DFT results

With the study of adsorption in HSE06+D4 (starting from r2SCAN's structures), we obtain for the (100) surface of K4Au8Ga (C2/m) (remark: on one of two sides that nearly tie) an adsorption energy of H by HSE06+D4 of -0.47 eV.
Calculations on the (1 1 0) surface plane of pyrochlore praseodymium zirconate with the study of adsorption in HSE06+D4 (starting from r2SCAN's structures) (remark: at this coverage) yield an adsorption energy of H by HSE06+D4 of -1.451 eV.
Calculations on the (01$\bar{1}$2) surface plane of trigonal Sc$_{2}$In$_{4}$O$_{9}$ (P$\bar{3}$c1) with the study of adsorption in HSE06+D4 (starting from r2SCAN's structures) yield an adsorption energy of H by HSE06+D4 of -0.001 eV.
With the study of adsorption in HSE06+D4 (starting from r2SCAN's structures), we obtain for the (1 3 1) surface plane of monoclinic TiV$_{5}$C$_{6}$ (C2/m) an adsorption energy of H by HSE06+D4 of -0.09 eV, an adsorption energy of OH by HSE06+D4 of -0.36 eV and an adsorption energy of H less that of OH by HSE06+D4 of 0.27 eV.
Calculations on the (0 1 0) surface plane of double perovskite Ca$_{2}$NiWO$_{6}$ with the study of adsorption in HSE06+D4 (starting from r2SCAN's structures) yield an adsorption energy of H by HSE06+D4 of -0.13 eV.
With the study of adsorption in HSE06+D4 (starting from r2SCAN's structures), we obtain for the (0 0 1) surface plane of tetragonal Cd$_{2}$GeSe$_{4}$ (I$\bar{4}$) (slab: large) an adsorption energy of H by HSE06+D4 of 0.71 eV.
Calculations on the (10$\bar{1}$2) surface plane of hexagonal Hf$_{2}$Zr$_{2}$Al$_{3}$ (P6/mmm) with the study of adsorption in HSE06+D4 (starting from r2SCAN's structures) yield an adsorption energy of H by HSE06+D4 of -1.38 eV.
Calculations on the (001) surface of RbZn4As3 (P4/mmm) with the study of adsorption in HSE06+D4 (starting from r2SCAN's structures) (remark: at this coverage) yield an adsorption energy of H by HSE06+D4 of 1.57 eV and an adsorption energy of H less that of CO by HSE06+D4 of 1.86 eV.
With the study of adsorption in HSE06+D4 (starting from r2SCAN's structures), we obtain for the (1 3 0) surface plane of orthorhombic Hf$_{3}$GaN (Cmcm) an adsorption energy of H by HSE06+D4 of -1.50 eV.
With the study of adsorption in HSE06+D4 (starting from r2SCAN+rVV10's structures), we obtain for the (1 0 0) surface plane of tetragonal zinc indium selenide (I$\bar{4}$) an adsorption energy of H by HSE06+D4 of 0.27 eV.
Calculations on the (102) surface of Cu2MgSnTe4 (I-42m) (slab: large) with the study of adsorption in HSE06+D4 (starting from r2SCAN+rVV10's structures) (remark: at this coverage) yield an adsorption energy of H by HSE06+D4 of 0.06 eV.
With the study of adsorption in HSE06+D4 (starting from r2SCAN+rVV10's structures), we obtain for the (100) surface of Ag6AuSn (Pmm2) an adsorption energy of H by HSE06+D4 of 0.03 eV.
With the study of adsorption in HSE06+D4 (starting from r2SCAN's structures), we obtain for the (2 0 1) surface plane of orthorhombic MgZr$_{2}$S$_{4}$ (Cmmm) an adsorption energy of H by HSE06+D4 of 0.04 eV.
With the study of adsorption in HSE06+D4 (starting from r2SCAN's structures), we obtain for the (10$\bar{1}$1) surface plane of rhombohedral Li$_{2}$Sr$_{2}$Ni$_{15}$ (R$\bar{3}$m) an adsorption energy of H by HSE06+D4 of -0.84 eV, an adsorption energy of CO by HSE06+D4 of -2.03 eV and an adsorption energy of H less that of CO by HSE06+D4 of 1.19 eV.
Calculations on the (01$\bar{1}$2) surface plane of delafossite YCuO$_{2}$ (R$\bar{3}$m) with the study of adsorption in HSE06+D4 (starting from r2SCAN's structures) yield an adsorption energy of H by HSE06+D4 of 1.03 eV.
With the study of adsorption in HSE06+D4 (starting from r2SCAN's structures), we obtain for the (1 3 0) surface plane of orthorhombic Zr$_{3}$ZnO (Cmcm) an adsorption energy of H by HSE06+D4 of -1.30 eV.
With the study of adsorption in HSE06+D4 (starting from r2SCAN's structures), we obtain for the (11-21) surface of HfRhGe (P-62m) (remark: on one of two sides that nearly tie) an adsorption energy of H by HSE06+D4 of -0.86 eV.
Calculations on the (2 2 1) surface plane of orthorhombic Ni$_{5}$Be$_{3}$ (Cmmm) with the study of adsorption in HSE06+D4 (starting from r2SCAN's structures) yield an adsorption energy of H by HSE06+D4 of -1.08 eV, an adsorption energy of CH3 by HSE06+D4 of -0.23 eV and an adsorption energy of H less that of CH3 by HSE06+D4 of -0.85 eV.
With the study of adsorption in HSE06+D4 (starting from r2SCAN+rVV10's structures), we obtain for the (0 0 1) surface plane of tetragonal BaAg$_{6}$Sn$_{2}$ (P4/mmm) an adsorption energy of H by HSE06+D4 of 0.25 eV.
Calculations on the (31-1) surface of Y2Hf2N3 (C2/m) with the study of adsorption in HSE06+D4 (starting from r2SCAN's structures) yield an adsorption energy of H by HSE06+D4 of -1.20 eV.
With the study of adsorption in HSE06+D4 (starting from r2SCAN+rVV10's structures), we obtain for the (1 1 0) surface plane of chalcopyrite zinc silicon arsenide an adsorption energy of H by HSE06+D4 of -0.07 eV.
With the study of adsorption in HSE06+D4 (starting from r2SCAN's structures), we obtain for the (0 0 1) surface plane of tetragonal ScInS$_{3}$ (I4$_{1}$/amd) (slab: large) (remark: at this coverage) an adsorption energy of H by HSE06+D4 of 0.94 eV.
Calculations on the (011) surface of Ni3B (Pnma) with the study of adsorption in HSE06+D4 (starting from r2SCAN's structures) yield an adsorption energy of H by HSE06+D4 of -0.81 eV, an adsorption energy of S by HSE06+D4 of -2.17 eV and an adsorption energy of H less that of S by HSE06+D4 of 1.37 eV.
Calculations on the (0001) surface plane of trigonal Zr$_{3}$Te$_{2}$S$_{4}$ (P3m1) with the study of adsorption in HSE06+D4 (starting from r2SCAN+rVV10's structures) (remark: on one of two sides that nearly tie) yield an adsorption energy of H by HSE06+D4 of 0.95 eV.